DFT results

Crystal; Symmetry; Method; Remark; Top optical phonon [cm-1]
trigonal YInGa₂O₆; P-3m1, no. 164; PBEsol; without LO-TO splitting; 677